Calculated properties

## magnesium monoxide, hafnium on the magnesium site, charge +1, spin 1/2, about D4h symmetry
PBEsol on HSE06 geometries results
remark: not a gapped ground state in this method
total net spin on hafnium atoms: 0.45 electrons
total net spin on magnesium atoms: 0.21 electrons
total net spin on oxygen atoms: 0.34 electrons

## rutile germanium oxide in P4_2/mnm, #136, iron on the germanium site, charge +1, spin 3/2, about D2h symmetry, nucleus: Ge with 6 O at 1.87 to 1.97 Å, 3.47 Å from the atom with the most spin, mean of 4 alike
DD-PBE0 on HSE06 geometries results
remark: the isotropic part lacks core polarization
⁷³Ge isotropic HF parameter a: -0.73 MHz
⁷³Ge axial hyperfine parameter b (defined by A∥ = a + 2b): -0.08 MHz

## the reaction Si(CH3)3(OH)* → Si(CH3)2(OH)* + CH3* on W(110)
rev-vdW-DF2 results
remark: this method missed its lab check
forward activation barrier from the adsorbed reactant: 0.82 eV
Ea,app (from the gas-phase reactant): -0.24 eV

## gaseous ZrPh(OMe)3, name: trimethoxo(phenyl)zirconium
binary-encounter-Bethe (BEB) theory on Hartree-Fock orbitals with an ωB97M-V threshold results
remark: not checked against measurements
maximum total electron ionization cross section σ_max: 29.5 Å²
electron energy at the ionization cross section maximum: 79 eV

## 2H-molybdenum(IV) sulfide, nitrogen on the sulfur site, 2H polytype, at the measured lattice, charge -1, C3v symmetry, atom: the defect's N, with 3 Mo as neighbours
DFT-r2SCAN results
Einstein frequency along the stiffest axis (all other atoms fixed): 556 cm^-1
single-atom vibrational frequency along the axis of intermediate stiffness with all other atoms frozen: 537 cm^-1
lowest principal Einstein frequency of the atom with the rest of the lattice held fixed: 532 cm^-1

## polar orthorhombic (Pca21) HfO2 with La on 6.25% of the cation sites and Nb on 6.25% of the cation sites, (001) film at +2% biaxial strain, one quasi-random Hf28La2Nb2O64 cell
r2SCAN+rVV10 results
mean Bader charge on Nb atoms: 2.87 e

## Ru(EtCp)2 adsorbed on hydroxylated bixbyite In2O3(111), with 3.4 bridging OH per nm², coverage 0.56 per nm², intact
r2SCAN+rVV10 results
deformation energy of the surface: 0.05 eV
energy cost of distorting the adsorbate from its free geometry to its adsorbed geometry: 0.02 eV
adsorbate-surface interaction energy E_int at the adsorbed geometry: -1.30 eV
change in nonlocal dispersion energy on adsorption: -0.73 eV

## 4H-carborundum, pair made of germanium on the silicon site and boron on the silicon site, 4H polytype, charge 0, spin 1/2, on the hexagonal site of Si and the hexagonal site of Si, about C1 symmetry, nucleus: Si with 4 C at 1.86 to 1.90 Å, 1.86 Å from the atom with the most spin
DD-PBE0 on HSE06 geometries results
local spin population from Voronoi analysis: 0.008 electrons

## glassy Ga2O3, Ga atom (bonded to 4 O; 3.76 Å from the defect) at an O vacancy (charge 0; the missing O was bonded to 3 Ga; nearest metals Ga at 1.6 Å, Ga at 1.6 Å, Ga at 2.7 Å, Ga at 3.1 Å and Ga at 3.6 Å)
HSE06 on r2SCAN geometries results
remark: such values missed their lab check; a learned potential made the glass
⁷¹Ga QCC (C_Q): 22.7 MHz

## the aqueous conversion of [Sr(C4H4O6)(H2O)6] (dodecahedral, singlet, ligand bound by 2 carboxyl O, protonated at alcohol O ×2) to [Sr(C4H4O6)(H2O)5] (dodecahedral, singlet, ligand bound by 2 alcohol OH and 1 carboxyl O, protonated at coordinated alcohol O ×2), balanced by liquid water; ligand, in any protonation state: L-tartrate
r2SCAN-D4/SMD//B3LYP-D4 with no outer waters results
remark: not checked against measurements
change in standard Gibbs free energy at 25 °C: -1.1 kJ/mol

## F-doped amorphous Ga-Zn-O (one F_O, Ga:Zn = 5:1)
HISS results
remark: a learned potential made the glass; not checked against measurements
SD of the (+1/-1) CTL over sites: 0.27 eV

## Ta4N5 in I4/m, #87, migration of the hafnium interstitial
PBEsol on r2SCAN geometries results
remark: not checked against measurements
migration energy along [001]: 5.81 eV
upper limit on the migration energy for diffusion in all three dimensions: 5.81 eV
transition-state solution energy of Hf, highest saddle, vs. elemental bulk Hf: 4.81 eV

## vacant As site close to the coherent, pseudomorphic In0.5Al0.5As/In0.5Ga0.5As(001) interface, 3.7 Å into the In0.5Ga0.5As from interface 1, at a site bonded to 2 Ga + 2 In
DFT-HSE06 results
remark: one site in one model
net magnetic moment (spin only) in charge state -2: 1 μ_B
minimum Ga-In distance across the vacancy (q = -2): 2.74 Å
largest Hirshfeld-projected spin on any one atom, an Ga atom, charge state -2: 0.17 μ_B

## 6-layer WSe2 in AbA BcB CaC BcB CaC AbA stacking, sites lettered from the bottom, anions in capitals
rev-vdW-DF2 results
remark: not checked against measurements; sensitive to the choice of valence shells
binding energy per interface between layers: 22.49 meV/Å²

## pristine cobalt (0001) substrate, Cl atom (bonded to W, and to Co of the surface) of intact adsorbed WCl5, coverage 1.19 per nm²
PBEsol ΔSCF on r2SCAN+rVV10 geometries results
remark: not checked against measurements
ΔBE(Cl 2p3/2) vs. Cl bonded to H in HCl(g) (adsorbate-free surface work function Φ added): -3.47 eV

## amorphous InGaO_x (In/Ga = 1/1), Ga atom (bonded to 4 O; 3.78 Å from the defect) at interstitial H (charge -1; as H on metal; nearest metals Ga at 1.5 Å, In at 2.3 Å, Ga at 3.2 Å, In at 3.3 Å and Ga at 3.3 Å)
LAK on r2SCAN geometries results
remark: such values missed their lab check; a learned potential made the glass; usually not the lowest form at this charge
⁷¹Ga QCC (C_Q): -9.7 MHz